Simulation summary

* trigonal HgMn3Se3Te in P3m1: r2SCAN+rVV10 (remark: not the ground state) volume 28 Å³ per atom
* rhombohedral Lu3InS6 in R3, at the lattice parameters of Y3InS6: r2SCAN (remark: without LO-TO splitting) highest zone-center phonon frequency 315 cm⁻¹
* Sr2Zn2In2Cd3Ga in C2: r2SCAN lowest optical phonon at the zone centre (negative if imaginary) 42.12 cm⁻¹
* Ni3In2Te2 in R-3m: r2SCAN volume 19 Å³ per atom
* NbAsP in P-1: r2SCAN lattice constant a 3.345 Å, lattice constant b 4.845 Å, lattice constant c 7.058 Å, density 6.381 g/cm³, mean distance to the nearest neighbour 2.552 Å, mean distance from Nb to its 11 nearest neighbours 2.806 Å
* monoclinic BaAg2TiF8 in P2/m: PBEsol calculated smallest direct gap 1.962 eV
* triclinic Zn4HfSn3O12 in P-1: PBEsol (remark: doubtful: the cell and its end members may not have kept one structure) energy of mixing from ZnHfO3 and ZnSnO3 in the Pnma structure -0.077 meV/atom
* MgAg4Sn in F-43m: LDA density of states within about 0.2 eV of the Fermi level 0.158 states/eV per atom
* rhombohedral Al5N2PAs2 in R3m: PBEsol volume 17 Å³ per atom
* HfTiPt2W2 in Imm2: HSE06 calculated band gap 0.0 eV
* trigonal InGa5P3As3 in P3m1: PBEsol (remark: doubtful: the gap is so narrow that the bands may be inverted) mean electron effective mass 0.05 electron masses
* orthorhombic LaMn2Ge2N in Cmmm, -2% (001) biaxial strain: HSE06 net magnetic moment 0.0 μB per atom